First-principles data

Calculations on the gas-phase reaction NbOF3 → NbOF2 + F with a collision-limit estimate on r2SCAN-D4//PBE0-D3(BJ) (remark: not checked against measurements) yield a log10 of the upper limit to the high-pressure-limit rate constant (s⁻¹) at 200 °C of -49.6, a log10 of the upper limit to the high-pressure-limit rate constant (s⁻¹) at 300 °C of -37.8 and a log10 of the upper limit to the high-pressure-limit rate constant (s⁻¹) at 400 °C of -29.6.
With a collision-limit estimate on ωB97M(2)//PBE0-D3(BJ), we obtain for the gas-phase reaction Si(NCO)(OMe)3 → Si(OMe)3 + NCO (remark: not checked against measurements) a log10 of the upper limit to the high-pressure-limit rate constant (s⁻¹) at 200 °C of -41.3, a log10 of the upper limit to the high-pressure-limit rate constant (s⁻¹) at 300 °C of -30.8 and a log10 of the upper limit to the high-pressure-limit rate constant (s⁻¹) at 400 °C of -23.5.
With a collision-limit estimate on ωB97M(2)//PBE0-D3(BJ), we obtain for the gas-phase reaction ZnMeI → ZnMe + I (remark: not checked against measurements) a log10 of the upper limit to the high-pressure-limit rate constant (s⁻¹) at 200 °C of -21.3, a log10 of the upper limit to the high-pressure-limit rate constant (s⁻¹) at 300 °C of -14.7 and a log10 of the upper limit to the high-pressure-limit rate constant (s⁻¹) at 400 °C of -10.1.
Calculations on the gas-phase reaction Ti(NMe2)3(OMe) → Ti(NMe2)3 + OMe with a collision-limit estimate on r2SCAN-D4//PBE0-D3(BJ) (remark: not checked against measurements) yield a log10 of the upper limit to the high-pressure-limit rate constant (s⁻¹) at 200 °C of -29.6, a log10 of the upper limit to the high-pressure-limit rate constant (s⁻¹) at 300 °C of -21.3 and a log10 of the upper limit to the high-pressure-limit rate constant (s⁻¹) at 400 °C of -15.4.